DFT results

r²SCAN predicts that a free-standing 0.96 nm diameter [100] nanowire of Mo3Si [Pm-3n] (24 atoms per repeat, as Mo18Si6, 300 K, current along the wire) (remark: not checked against measurements; magnetic here, unlike the bulk, perhaps spuriously) has a ballistic conductance Gb of 5.88 G₀, a G_ballistic/A of 0.635 ×10¹⁵ S/m², a ratio of ballistic conductance per cross-sectional area to that of the bulk of 0.769, a conductivity ratio σ/σ_bulk assuming equal, constant relaxation times of 0.473 and a majority-spin ballistic conductance fraction G_maj/(G_maj + G_min) of 45 %.
r²SCAN predicts that an unsupported nanowire of diameter 0.82 nm with its axis along [0001], made of hexagonal Al3Ir [#194] (27 atoms per repeat, as Al20Ir7, 300 K, current along the wire) (remark: not checked against measurements; partly reconstructed from the ideal cut) has a ballistic quantum conductance at ΔEF = -0.2 eV of 1.41 G₀, a ballistic quantum conductance at ΔEF = -0.1 eV of 2.44 G₀, a ballistic quantum conductance at ΔEF = +0.1 eV of 2.66 G₀ and a ballistic quantum conductance at ΔEF = +0.2 eV of 3.02 G₀.
RPBE on rescaled r2SCAN geometries gives an unsupported nanowire of diameter 0.58 nm with its axis along [2-1-10], made of trigonal Pt2Al3 [#164] (7 atoms per repeat, as Al4Pt3, 300 K, current along the wire) (remark: not checked against measurements; functionals differ widely on its moments) a ballistic conductance Gb of 4.97 G₀, a G_ballistic/A of 1.42 ×10¹⁵ S/m², a ratio of ballistic conductance per cross-sectional area to that of the bulk of 2.99 and a conductivity ratio σ/σ_bulk assuming equal, constant relaxation times of 1.91.
r²SCAN gives an unsupported nanowire of diameter 0.92 nm with its axis along [110], made of tetragonal diplatinum silicide (Pt2Si) [#139] (24 atoms per repeat, as Pt16Si8, 300 K, current along the wire) (remark: not checked against measurements; gapped, so only thermal carriers conduct and the value is very unsure) a ballistic conductance Gb of 0.655 G₀, a G_ballistic/A of 0.0762 ×10¹⁵ S/m², a ratio of ballistic conductance per cross-sectional area to that of the bulk of 0.141 and a conductivity ratio σ/σ_bulk assuming equal, constant relaxation times of 0.0377.
r²SCAN predicts that an unsupported nanowire of diameter 0.96 nm with its axis along [100], made of cubic purple gold (AuAl2) [#225] (24 atoms per repeat, as Al16Au8, 300 K, current along the wire) (remark: not checked against measurements) has a ballistic conductance Gb of 4.43 G₀, a G_ballistic/A of 0.476 ×10¹⁵ S/m², a ratio of ballistic conductance per cross-sectional area to that of the bulk of 0.649 and a conductivity ratio σ/σ_bulk assuming equal, constant relaxation times of 0.377.
r²SCAN gives an unsupported nanowire of diameter 1.48 nm with its axis along [100], made of orthorhombic hafnium disilicide (HfSi2) [#63] (39 atoms per repeat, as Hf13Si26, 300 K, current along the wire) (remark: not checked against measurements; partly reconstructed from the ideal cut; very sensitive to the Fermi level) a ballistic quantum conductance at ΔEF = -0.2 eV of 4.85 G₀, a ballistic quantum conductance at ΔEF = -0.1 eV of 3.77 G₀, a ballistic quantum conductance at ΔEF = +0.1 eV of 5.48 G₀ and a ballistic quantum conductance at ΔEF = +0.2 eV of 5.96 G₀.
RPBE on rescaled r2SCAN geometries gives a free-standing 0.86 nm diameter [001] nanowire of PdSi [Pnma] (24 atoms per repeat, as Pd12Si12, 300 K, current along the wire) (remark: not checked against measurements; partly reconstructed from the ideal cut) a ballistic quantum conductance at ΔEF = -0.2 eV of 2.29 G₀, a ballistic quantum conductance at ΔEF = -0.1 eV of 3.06 G₀, a ballistic quantum conductance at ΔEF = +0.1 eV of 1.99 G₀ and a ballistic quantum conductance at ΔEF = +0.2 eV of 1.65 G₀.
PBEsol on rescaled r2SCAN geometries gives a free-standing 0.47 nm diameter [100] nanowire of PtAl2 [Fm-3m] (6 atoms per repeat, as Al4Pt2, 300 K, current along the wire) (remark: not checked against measurements) a ballistic conductance Gb of 1.97 G₀, a G_ballistic/A of 0.879 ×10¹⁵ S/m², a ratio of ballistic conductance per cross-sectional area to that of the bulk of 0.953 and a conductivity ratio σ/σ_bulk assuming equal, constant relaxation times of 0.617.
RPBE on rescaled r2SCAN geometries gives an unsupported nanowire of diameter 1.62 nm with its axis along [110], made of tetragonal tantalum monoarsenide (TaAs) [#109] (58 atoms per repeat, as Ta29As29, 300 K, current along the wire) (remark: not checked against measurements; partly reconstructed from the ideal cut; a lower structure may have been missed) a ballistic quantum conductance at ΔEF = -0.2 eV of 4.92 G₀, a ballistic quantum conductance at ΔEF = -0.1 eV of 3.88 G₀, a ballistic quantum conductance at ΔEF = +0.1 eV of 3.43 G₀ and a ballistic quantum conductance at ΔEF = +0.2 eV of 4.09 G₀.
PBEsol + non-self-consistent spin-orbit coupling on rescaled r2SCAN geometries gives an unsupported nanowire of diameter 0.99 nm with its axis along [110], made of cubic OsAl [#221] (24 atoms per repeat, as Al12Os12, 300 K, current along the wire) (remark: not checked against measurements; partly reconstructed from the ideal cut; very sensitive to the Fermi level) a ballistic conductance Gb of 1.38 G₀, a G_ballistic/A of 0.141 ×10¹⁵ S/m², a ratio of ballistic conductance per cross-sectional area to that of the bulk of 0.113 and a conductivity ratio σ/σ_bulk assuming equal, constant relaxation times of 0.0281.
RPBE on rescaled r2SCAN geometries predicts that an unsupported nanowire of diameter 0.83 nm with its axis along [100], made of cubic triniobium aluminide (Nb3Al) [#223] (16 atoms per repeat, as Al4Nb12, 300 K, current along the wire) (remark: not checked against measurements; very sensitive to the Fermi level) has a ballistic conductance Gb of 2.05 G₀, a G_ballistic/A of 0.290 ×10¹⁵ S/m², a ratio of ballistic conductance per cross-sectional area to that of the bulk of 0.301, a conductivity ratio σ/σ_bulk assuming equal, constant relaxation times of 0.216 and a percentage of ballistic conductance from the spin channel that dominates transport of 53 %.
r²SCAN predicts that an unsupported nanowire of diameter 1.26 nm with its axis along [111], made of cubic ScAl [#221] (38 atoms per repeat, as Al19Sc19, 300 K, current along the wire) (remark: not checked against measurements; partly reconstructed from the ideal cut; magnetic here, unlike the bulk, perhaps spuriously; functionals differ widely on its moments) has a ballistic quantum conductance at ΔEF = -0.2 eV of 3.71 G₀, a ballistic quantum conductance at ΔEF = -0.1 eV of 4.30 G₀, a ballistic quantum conductance at ΔEF = +0.1 eV of 2.07 G₀ and a ballistic quantum conductance at ΔEF = +0.2 eV of 3.39 G₀.
RPBE on rescaled r2SCAN geometries gives a free-standing 0.55 nm diameter [110] nanowire of W2N [I41/amd] (12 atoms per repeat, as W8N4, 300 K, current along the wire) (remark: not checked against measurements; partly reconstructed from the ideal cut; functionals differ widely on its moments; its moments gain little, and may vanish with more k-points; gapped, so only thermal carriers conduct and the value is very unsure) a ballistic conductance Gb of 0.360 G₀, a G_ballistic/A of 0.115 ×10¹⁵ S/m², a ratio of ballistic conductance per cross-sectional area to that of the bulk of 0.132, a conductivity ratio σ/σ_bulk assuming equal, constant relaxation times of 0.0217 and a percentage of ballistic conductance from the spin channel that dominates transport of 66 %.
PBEsol on rescaled r2SCAN geometries gives an unsupported nanowire of diameter 2.15 nm with its axis along [110], made of cubic iridium (Ir) [#225] (69 atoms per repeat, 300 K, current along the wire) (remark: not checked against measurements) a ballistic quantum conductance at ΔEF = -0.2 eV of 69.6 G₀, a ballistic quantum conductance at ΔEF = -0.1 eV of 72.5 G₀, a ballistic quantum conductance at ΔEF = +0.1 eV of 66.7 G₀ and a ballistic quantum conductance at ΔEF = +0.2 eV of 67.0 G₀.
r2SCAN on rescaled PBEsol geometries gives an unsupported nanowire of diameter 1 nm with its axis along [100], made of cubic cobalt metal (Co) [#225] (26 atoms per repeat, 300 K, current along the wire) (remark: not checked against measurements; a lower magnetic state may have been missed) a ballistic quantum conductance at ΔEF = -0.2 eV of 9.67 G₀, a ballistic quantum conductance at ΔEF = -0.1 eV of 10.8 G₀, a ballistic quantum conductance at ΔEF = +0.1 eV of 10.0 G₀ and a ballistic quantum conductance at ΔEF = +0.2 eV of 10.1 G₀.
PBEsol on rescaled r2SCAN geometries gives a free-standing 0.78 nm diameter [100] nanowire of CoSi [P213] (20 atoms per repeat, as Co10Si10, 300 K, current along the wire) (remark: not checked against measurements; functionals differ widely on its moments; very sensitive to the Fermi level) a ballistic conductance Gb of 1.41 G₀, a G_ballistic/A of 0.227 ×10¹⁵ S/m², a ratio of ballistic conductance per cross-sectional area to that of the bulk of 3.00, a conductivity ratio σ/σ_bulk assuming equal, constant relaxation times of 1.98 and a percentage of ballistic conductance from the spin channel that dominates transport of 50 %.
PBEsol on rescaled r2SCAN geometries gives a free-standing 0.79 nm diameter [100] nanowire of RhSi [Pnma] (20 atoms per repeat, as Rh10Si10, 300 K, current along the wire) (remark: not checked against measurements; partly reconstructed from the ideal cut; gapped, so only thermal carriers conduct and the value is very unsure) a ballistic conductance Gb of 0.191 G₀, a G_ballistic/A of 0.0303 ×10¹⁵ S/m², a ratio of ballistic conductance per cross-sectional area to that of the bulk of 0.253 and a conductivity ratio σ/σ_bulk assuming equal, constant relaxation times of 0.191.
PBEsol on rescaled r2SCAN geometries gives an unsupported nanowire of diameter 0.58 nm with its axis along [10-10], made of hexagonal tantalum disilicide (TaSi2) [#180] (15 atoms per repeat, as Ta5Si10, 300 K, current along the wire) (remark: not checked against measurements; partly reconstructed from the ideal cut) a ballistic conductance Gb of 1.76 G₀, a G_ballistic/A of 0.524 ×10¹⁵ S/m², a ratio of ballistic conductance per cross-sectional area to that of the bulk of 1.46 and a conductivity ratio σ/σ_bulk assuming equal, constant relaxation times of 1.75.
PBEsol on rescaled r2SCAN geometries gives an unsupported nanowire of diameter 0.77 nm with its axis along [10-10], made of hexagonal rhenium (Re) [#194] (15 atoms per repeat, 300 K, current along the wire) (remark: not checked against measurements) a ballistic quantum conductance at ΔEF = -0.2 eV of 4.14 G₀, a ballistic quantum conductance at ΔEF = -0.1 eV of 2.59 G₀, a ballistic quantum conductance at ΔEF = +0.1 eV of 5.09 G₀ and a ballistic quantum conductance at ΔEF = +0.2 eV of 5.45 G₀.
r²SCAN predicts that a free-standing 0.43 nm diameter [111] nanowire of TaC [Fm-3m] (10 atoms per repeat, as Ta5C5, 300 K, current along the wire) (remark: not checked against measurements; partly reconstructed from the ideal cut; magnetic here, unlike the bulk, perhaps spuriously; another spin state competes; a lower magnetic state may have been missed) has a ballistic conductance Gb of 1.00 G₀, a G_ballistic/A of 0.538 ×10¹⁵ S/m², a ratio of ballistic conductance per cross-sectional area to that of the bulk of 0.473, a conductivity ratio σ/σ_bulk assuming equal, constant relaxation times of 0.297 and a percentage of ballistic conductance from the spin channel that dominates transport of 50 %.
RPBE on rescaled r2SCAN geometries predicts that an unsupported nanowire of diameter 0.59 nm with its axis along [001], made of orthorhombic zirconium disilicide (ZrSi2) [#63] (6 atoms per repeat, as Zr2Si4, 300 K, current along the wire) (remark: not checked against measurements) has a ballistic quantum conductance at ΔEF = -0.2 eV of 2.97 G₀, a ballistic quantum conductance at ΔEF = -0.1 eV of 3.11 G₀, a ballistic quantum conductance at ΔEF = +0.1 eV of 2.69 G₀ and a ballistic quantum conductance at ΔEF = +0.2 eV of 2.95 G₀.
r²SCAN gives an unsupported nanowire of diameter 0.76 nm with its axis along [100], made of cubic hafnium mononitride (HfN) [#225] (18 atoms per repeat, as Hf9N9, 300 K, current along the wire) (remark: not checked against measurements) a ballistic conductance Gb of 6.42 G₀, a G_ballistic/A of 1.09 ×10¹⁵ S/m², a ratio of ballistic conductance per cross-sectional area to that of the bulk of 1.02 and a conductivity ratio σ/σ_bulk assuming equal, constant relaxation times of 0.820.